Relaxed structures from a DFT study of Ta on Si's site at the C core of the 90° Shockley partial in SiC (F-43m)

They can include metastable forms and reference structures, such as a clean host or a free molecule. Learned potentials proposed many of the starting structures, and made any amorphous part.

The defect in the dipole's cell (C288Si287Ta, charge +1), relaxed in r2SCAN:
576
Lattice="15.0888 -15.1411 0.0158 16.9147 15.1411 -0.0209 0 0 12.3218" pbc="T T T"
C 19.135 -7.87 0.009
Si 15.606 -7.258 0.006
Si 20.904 -7.259 0.011
C 15.648 -5.367 0.012
C 20.93 -5.384 0.025
Si 22.701 -4.806 0.043
Si 17.435 -4.735 0.016
C 12.199 -2.826 0.005
C 17.541 -2.845 0.021
Si 14.038 -2.202 0.012
Si 19.331 -2.217 0.026
C 2.602 -0.306 0.016
C 14.295 -0.319 0.015
C 19.549 -0.324 0.022
Si 16.09 0.32 0.012
Si 21.348 0.292 0.036
Si 6.045 0.362 0.01
C 16.275 2.207 0.014
C 21.627 2.187 0.028
C 11.069 2.339 -0.001
Si 18.069 2.846 0.017
Si 12.822 2.887 0.01
C 18.149 4.736 0.011
C 23.523 4.722 0.029
C 12.867 4.752 0.013
Si 25.34 5.34 -0.011
Si 9.341 5.375 -0.006
Si 14.628 5.367 0.01
Si 19.939 5.368 0.013
C 9.339 7.23 0.006
C 14.638 7.244 0.006
C 19.962 7.262 0
Si 11.109 7.82 0.027
Si 16.4 7.883 -0.003
Si 21.75 7.901 -0.001
C 21.728 9.798 -0.014
Si 12.832 10.324 -0.003
C 22.761 -2.921 0.067
Si 10.914 0.494 0.145
Si 23.459 2.83 0.09
C 11.092 9.678 0.055
Si 24.533 -2.406 0.177
C 25.071 -0.546 0.724
Si 8.81 0.501 1.167
C 26.568 -0.533 1.295
C 9.412 -2.731 1.447
Si 30.123 0.306 1.449
C 13.025 -12.943 1.505
Si 14.798 -12.3 1.525
C 14.726 -10.411 1.535
C 20.025 -10.368 1.53
Si 11.122 -9.806 1.535
Si 16.498 -9.774 1.541
C 11.126 -7.89 1.536
C 16.488 -7.887 1.546
C 21.774 -7.886 1.547
Si 12.928 -7.256 1.543
Si 7.541 -7.222 1.549
C 12.968 -5.356 1.548
C 7.549 -5.292 1.538
Si 9.369 -4.658 1.503
C 3.821 -2.808 1.54
Si 26.98 -2.366 1.542
Si 11.342 -2.154 1.531
Si 3.472 0.346 1.547
C 3.252 2.23 1.521
C 8.444 2.314 1.467
Si 26.243 2.726 1.522
Si 4.976 2.903 1.511
Si 10.196 2.938 1.531
C 26.23 4.663 1.518
C 10.217 4.786 1.546
Si 6.692 5.397 1.512
C 17.29 7.258 1.54
C 22.66 7.27 1.545
Si 13.751 7.856 1.546
Si 19.067 7.897 1.538
C 13.72 9.733 1.539
C 19.039 9.791 1.524
Si 15.464 10.39 1.52
Si 20.818 10.438 1.524
C 15.365 12.279 1.492
Si 17.102 12.931 1.496
C 16.851 14.821 1.476
Si 18.259 -7.253 1.55
Si 23.546 -7.308 1.561
C 23.547 -5.459 1.575
C 18.294 -5.37 1.556
Si 25.302 -4.876 1.63
Si 20.068 -4.756 1.564
Si 14.774 -4.733 1.553
C 20.151 -2.868 1.567
C 14.882 -2.841 1.561
Si 21.921 -2.278 1.59
Si 16.695 -2.206 1.562
Si 5.607 -2.14 1.558
C 22.136 -0.378 1.558
C 5.328 -0.255 1.605
C 11.758 -0.303 1.598
C 16.912 -0.319 1.564
Si 13.503 0.321 1.573
Si 18.711 0.32 1.563
C 24.351 2.106 1.635
C 13.647 2.211 1.553
C 18.939 2.208 1.564
Si 15.422 2.843 1.557
Si 20.758 2.834 1.58
C 15.495 4.729 1.551
C 20.831 4.73 1.56
Si 11.99 5.363 1.552
Si 17.27 5.368 1.55
Si 22.634 5.358 1.575
C 11.994 7.223 1.562
C 25.282 -3.029 1.721
Si 23.885 0.22 1.94
C 9.091 -0.278 2.896
Si 27.425 0.256 2.914
Si 8.602 -2.103 3.019
C 29.281 -0.344 2.969
Si 0.805 0.323 3.036
C 27.233 2.156 3.021
Si 29.024 2.819 3.028
Si 7.572 2.944 3.015
C 7.575 4.799 3.047
C 18.022 12.299 3.04
Si 14.474 12.908 3.028
C 15.701 -12.927 3.064
Si 17.455 -12.287 3.078
C 12.043 -10.424 3.07
C 17.388 -10.403 3.081
Si 13.83 -9.783 3.075
Si 19.145 -9.762 3.081
C 8.439 -7.88 3.084
C 13.822 -7.889 3.081
C 19.13 -7.888 3.088
Si 15.608 -7.257 3.086
Si 20.895 -7.277 3.09
Si 10.236 -7.228 3.074
C 15.649 -5.367 3.091
C 20.907 -5.417 3.101
C 10.258 -5.302 3.066
Si 22.673 -4.854 3.108
Si 12.084 -4.705 3.088
Si 17.435 -4.736 3.097
Si 6.651 -4.63 3.085
C 22.682 -3.023 3.115
C 27.865 -2.926 3.079
C 12.169 -2.808 3.103
C 17.541 -2.848 3.102
C 6.644 -2.665 3.083
Si 2.863 -2.193 3.07
Si 14.029 -2.195 3.105
Si 19.328 -2.223 3.109
C 2.609 -0.304 3.065
C 14.295 -0.313 3.133
C 19.54 -0.332 3.103
Si 10.864 0.342 3.099
Si 16.097 0.321 3.122
Si 21.326 0.275 3.09
C 11.012 2.231 3.067
C 16.279 2.209 3.101
C 21.646 2.165 3.125
C 5.815 2.352 3.064
Si 12.788 2.843 3.087
Si 18.073 2.847 3.105
C 12.847 4.721 3.091
C 18.153 4.739 3.093
C 23.537 4.69 3.12
Si 25.346 5.335 3.071
Si 9.34 5.389 3.081
Si 14.617 5.352 3.089
Si 19.945 5.373 3.097
C 9.339 7.243 3.092
C 14.632 7.233 3.084
C 19.972 7.275 3.081
Si 11.112 7.824 3.106
Si 16.395 7.879 3.077
Si 21.765 7.92 3.08
C 11.103 9.676 3.129
C 16.361 9.768 3.062
C 21.759 9.839 3.066
Si 12.838 10.335 3.084
Si 18.123 10.41 3.059
Si 6.008 0.502 3.208
Si 23.515 2.77 3.185
Si 24.366 -2.365 3.266
C 23.838 -0.525 3.754
Si 8.1 0.509 4.249
C 22.326 -0.498 4.462
C 26.757 -0.391 4.478
Si 30.165 0.309 4.528
C 13.032 -12.94 4.589
Si 14.803 -12.299 4.606
C 14.73 -10.409 4.616
C 20.024 -10.363 4.63
Si 11.149 -9.776 4.612
Si 16.501 -9.773 4.622
C 11.14 -7.871 4.613
C 16.489 -7.887 4.627
C 21.778 -7.881 4.63
Si 18.26 -7.254 4.629
Si 23.548 -7.29 4.648
Si 7.541 -7.224 4.625
Si 12.938 -7.247 4.62
C 12.977 -5.352 4.623
C 18.295 -5.374 4.636
C 7.548 -5.296 4.623
Si 20.068 -4.766 4.64
Si 9.366 -4.66 4.618
Si 14.783 -4.73 4.632
C 20.149 -2.889 4.648
C 3.802 -2.824 4.609
C 14.897 -2.842 4.639
C 9.403 -2.734 4.618
Si 21.919 -2.328 4.643
Si 26.979 -2.288 4.599
Si 16.712 -2.205 4.647
Si 5.572 -2.14 4.618
Si 3.407 0.337 4.63
C 3.243 2.23 4.61
C 13.633 2.214 4.634
C 18.949 2.208 4.647
C 8.432 2.319 4.551
Si 15.417 2.842 4.636
Si 26.339 2.813 4.605
Si 4.971 2.91 4.615
Si 10.189 2.894 4.605
C 15.49 4.729 4.631
C 20.835 4.727 4.637
C 26.277 4.715 4.601
C 10.213 4.76 4.617
Si 6.695 5.398 4.598
Si 11.984 5.353 4.632
Si 17.267 5.367 4.63
Si 22.64 5.353 4.643
C 11.993 7.215 4.638
C 17.287 7.257 4.619
C 22.66 7.268 4.621
Si 13.752 7.85 4.624
Si 19.064 7.895 4.617
C 13.728 9.723 4.613
C 19.034 9.787 4.602
Si 15.469 10.389 4.6
Si 20.811 10.432 4.602
C 15.38 12.28 4.573
Si 17.115 12.932 4.578
C 16.89 14.824 4.555
C 23.552 -5.432 4.658
Si 25.314 -4.848 4.678
C 25.299 -2.994 4.72
Si 11.299 -2.156 4.657
C 5.153 -0.279 4.672
C 11.576 -0.273 4.704
C 16.955 -0.319 4.656
Si 13.436 0.334 4.666
Si 18.761 0.318 4.656
C 24.56 2.143 4.72
Si 20.77 2.826 4.652
Si 25.028 0.258 4.905
C 7.819 -0.283 5.959
Si 27.603 0.261 6.002
C 10.275 -5.324 6.146
C 27.874 -2.94 6.125
Si 8.318 -2.135 6.09
C 29.381 -0.344 6.079
Si 0.804 0.323 6.143
Si 21.585 0.269 6.137
C 27.269 2.157 6.127
C 5.866 2.258 6.141
Si 29.044 2.834 6.124
Si 7.582 2.932 6.104
C 7.574 4.79 6.133
Si 25.351 5.344 6.146
C 16.365 9.773 6.145
C 21.727 9.801 6.144
Si 12.843 10.331 6.146
Si 18.127 10.413 6.142
C 18.029 12.302 6.128
Si 14.489 12.9 6.109
C 15.699 -12.925 6.152
Si 17.451 -12.283 6.161
C 12.053 -10.412 6.153
C 17.39 -10.395 6.163
Si 13.837 -9.775 6.159
Si 19.145 -9.74 6.163
C 8.442 -7.873 6.165
C 13.826 -7.881 6.163
C 19.14 -7.865 6.169
Si 15.613 -7.251 6.168
Si 20.909 -7.251 6.171
Si 10.243 -7.234 6.154
C 15.656 -5.361 6.174
C 20.939 -5.375 6.183
Si 22.712 -4.783 6.199
Si 6.598 -4.687 6.162
Si 12.096 -4.714 6.163
Si 17.446 -4.73 6.179
C 22.779 -2.89 6.21
C 6.521 -2.799 6.158
C 12.202 -2.824 6.167
C 17.564 -2.84 6.187
Si 2.872 -2.19 6.158
Si 14.044 -2.199 6.177
Si 19.369 -2.216 6.19
C 2.607 -0.305 6.179
C 14.304 -0.316 6.182
C 19.691 -0.333 6.161
Si 16.105 0.322 6.181
Si 6.042 0.363 6.171
C 16.277 2.21 6.177
C 21.702 2.166 6.168
C 11.067 2.34 6.16
Si 18.074 2.846 6.178
Si 23.549 2.77 6.21
Si 12.82 2.889 6.171
C 18.149 4.737 6.171
C 23.549 4.693 6.177
C 12.866 4.753 6.174
Si 9.341 5.381 6.156
Si 14.627 5.368 6.17
Si 19.941 5.366 6.17
C 9.34 7.239 6.169
C 14.639 7.244 6.165
C 19.962 7.262 6.159
Si 11.112 7.827 6.177
Si 16.399 7.885 6.158
Si 21.749 7.903 6.156
C 11.1 9.684 6.191
Si 24.558 -2.34 6.302
Si 10.911 0.495 6.306
C 25.136 -0.519 6.656
Si 8.808 0.502 7.328
C 26.652 -0.521 7.371
C 9.412 -2.73 7.607
Si 30.166 0.31 7.638
C 8.443 2.316 7.628
C 13.04 -12.938 7.683
Si 14.807 -12.294 7.694
C 14.734 -10.405 7.699
C 20.027 -10.363 7.692
Si 11.133 -9.794 7.695
Si 16.505 -9.768 7.704
C 11.133 -7.881 7.697
C 16.497 -7.88 7.708
C 21.778 -7.876 7.709
Si 23.547 -7.292 7.725
Si 7.543 -7.218 7.706
Si 12.934 -7.249 7.704
Si 18.269 -7.243 7.711
C 18.312 -5.358 7.719
C 23.553 -5.434 7.739
C 7.55 -5.289 7.698
C 12.974 -5.35 7.709
Si 9.37 -4.656 7.663
Si 14.783 -4.727 7.714
Si 20.091 -4.737 7.725
C 3.82 -2.807 7.704
C 14.896 -2.835 7.722
C 20.202 -2.848 7.736
Si 27.01 -2.36 7.662
Si 11.342 -2.152 7.692
Si 16.717 -2.201 7.723
Si 5.607 -2.139 7.72
C 16.964 -0.315 7.716
Si 3.472 0.347 7.713
Si 13.502 0.324 7.733
Si 18.799 0.317 7.707
C 3.253 2.232 7.684
C 13.646 2.214 7.713
C 18.961 2.206 7.711
Si 15.421 2.847 7.716
Si 20.784 2.819 7.711
Si 26.279 2.752 7.676
Si 4.976 2.907 7.674
Si 10.195 2.94 7.691
C 15.494 4.732 7.711
C 20.84 4.723 7.705
C 26.246 4.68 7.679
C 10.217 4.788 7.706
Si 6.694 5.404 7.674
Si 11.988 5.366 7.711
Si 17.27 5.37 7.709
Si 22.64 5.36 7.705
C 11.993 7.226 7.718
C 17.289 7.26 7.701
C 22.661 7.273 7.694
Si 13.751 7.856 7.704
Si 19.067 7.898 7.696
C 13.722 9.731 7.694
C 19.038 9.792 7.686
Si 15.467 10.388 7.683
Si 20.818 10.439 7.684
C 15.374 12.276 7.661
Si 17.11 12.93 7.665
C 16.877 14.822 7.659
Si 25.32 -4.881 7.761
C 25.323 -3.052 7.813
Si 21.99 -2.241 7.758
C 22.334 -0.355 7.783
C 5.327 -0.254 7.767
C 11.758 -0.301 7.757
C 24.41 2.134 7.798
Si 24.17 0.252 7.973
Si 27.382 0.245 9.018
C 9.09 -0.277 9.056
C 29.251 -0.346 9.136
C 15.705 -12.925 9.233
Si 17.459 -12.283 9.243
C 12.039 -10.426 9.232
C 17.392 -10.397 9.244
Si 13.829 -9.782 9.238
Si 19.15 -9.753 9.243
C 8.44 -7.873 9.243
C 13.824 -7.887 9.242
Si 15.612 -7.254 9.247
Si 10.237 -7.225 9.234
C 10.26 -5.299 9.226
Si 12.086 -4.703 9.248
Si 6.651 -4.629 9.245
C 27.863 -2.941 9.227
C 6.644 -2.664 9.245
Si 2.863 -2.194 9.236
Si 8.602 -2.102 9.18
C 2.611 -0.304 9.236
Si 0.81 0.324 9.214
C 27.216 2.143 9.193
C 11.012 2.232 9.227
C 5.816 2.353 9.225
Si 12.787 2.845 9.246
Si 29.019 2.816 9.197
Si 7.572 2.945 9.176
C 18.156 4.739 9.247
C 7.575 4.8 9.208
Si 25.343 5.346 9.223
Si 9.339 5.391 9.241
Si 14.617 5.354 9.25
Si 19.948 5.37 9.245
C 14.63 7.235 9.246
C 19.973 7.273 9.236
Si 16.395 7.879 9.239
Si 21.766 7.92 9.234
C 16.36 9.767 9.227
C 21.76 9.839 9.225
Si 12.839 10.324 9.238
Si 18.123 10.409 9.223
C 18.021 12.298 9.209
Si 14.469 12.904 9.19
C 19.141 -7.874 9.25
Si 20.907 -7.257 9.253
C 15.658 -5.363 9.252
C 20.934 -5.382 9.267
Si 22.703 -4.802 9.282
Si 17.447 -4.728 9.258
C 22.766 -2.921 9.305
C 12.171 -2.806 9.261
C 17.565 -2.839 9.263
Si 14.032 -2.193 9.261
Si 19.363 -2.209 9.271
C 14.302 -0.311 9.284
C 19.613 -0.319 9.268
Si 10.863 0.343 9.258
Si 16.109 0.323 9.264
Si 21.436 0.301 9.289
C 16.284 2.211 9.254
C 21.651 2.193 9.277
Si 18.08 2.846 9.251
Si 23.482 2.832 9.287
C 12.846 4.724 9.251
C 23.527 4.728 9.256
C 9.338 7.245 9.252
Si 11.112 7.822 9.264
C 11.1 9.672 9.284
Si 24.53 -2.42 9.371
Si 6.008 0.503 9.37
C 24.935 -0.582 9.623
Si 8.101 0.509 10.41
C 26.485 -0.505 10.474
Si 30.119 0.306 10.693
C 8.433 2.318 10.711
C 15.365 12.28 10.74
Si 17.104 12.931 10.743
C 16.861 14.823 10.723
C 13.02 -12.943 10.754
Si 14.797 -12.301 10.77
C 14.726 -10.411 10.778
C 20.024 -10.363 10.792
Si 11.134 -9.787 10.772
Si 16.499 -9.772 10.783
C 11.133 -7.878 10.773
C 16.491 -7.885 10.788
C 21.776 -7.882 10.792
Si 12.933 -7.252 10.78
Si 23.544 -7.297 10.807
Si 7.541 -7.221 10.785
Si 18.263 -7.248 10.791
C 12.975 -5.355 10.783
C 18.303 -5.365 10.799
C 23.547 -5.441 10.823
C 7.549 -5.295 10.784
Si 9.366 -4.66 10.778
Si 14.781 -4.732 10.79
Si 20.078 -4.748 10.807
C 20.177 -2.865 10.818
C 3.803 -2.827 10.771
C 14.894 -2.843 10.795
C 9.404 -2.734 10.778
Si 26.967 -2.361 10.752
Si 21.954 -2.268 10.844
Si 11.299 -2.156 10.815
Si 16.708 -2.204 10.798
Si 5.572 -2.141 10.78
C 5.156 -0.28 10.835
C 16.943 -0.318 10.799
Si 3.411 0.337 10.795
Si 13.437 0.334 10.819
Si 18.739 0.322 10.795
C 3.246 2.231 10.772
C 13.635 2.214 10.792
C 18.94 2.212 10.799
C 24.417 2.254 10.842
Si 15.419 2.841 10.791
Si 20.751 2.844 10.803
Si 26.283 2.792 10.75
Si 4.972 2.91 10.777
Si 10.19 2.893 10.765
C 15.492 4.728 10.79
C 20.83 4.737 10.794
C 26.252 4.701 10.758
C 10.213 4.759 10.776
Si 6.694 5.397 10.759
Si 11.983 5.354 10.794
Si 17.27 5.365 10.787
Si 22.63 5.369 10.794
C 11.99 7.218 10.803
C 17.288 7.255 10.779
C 22.658 7.276 10.781
Si 13.75 7.85 10.787
Si 19.066 7.892 10.776
C 13.72 9.724 10.779
C 19.035 9.784 10.764
Si 15.463 10.388 10.764
Si 20.812 10.429 10.763
Si 25.312 -4.89 10.854
C 25.299 -3.057 10.911
C 22.22 -0.401 10.856
C 11.577 -0.273 10.861
Ta 24.223 0.246 11.264
C 7.821 -0.284 12.12
Si 27.384 0.238 12.144
C 29.245 -0.347 12.206
C 15.697 -12.927 12.31
Si 17.449 -12.285 12.321
C 12.031 -10.431 12.312
C 17.387 -10.398 12.324
Si 13.824 -9.786 12.319
Si 19.142 -9.744 12.324
C 8.437 -7.878 12.326
C 13.817 -7.89 12.323
Si 10.239 -7.239 12.316
C 10.272 -5.328 12.306
Si 6.599 -4.688 12.324
Si 12.093 -4.717 12.323
C 27.845 -2.942 12.309
C 6.523 -2.8 12.319
Si 2.87 -2.192 12.317
Si 8.319 -2.136 12.251
Si 0.795 0.322 12.299
C 27.2 2.132 12.267
C 5.867 2.256 12.301
Si 29.01 2.81 12.277
Si 7.582 2.93 12.264
C 7.574 4.786 12.293
C 16.363 9.771 12.306
Si 18.126 10.411 12.302
C 18.026 12.299 12.287
Si 14.456 12.901 12.269
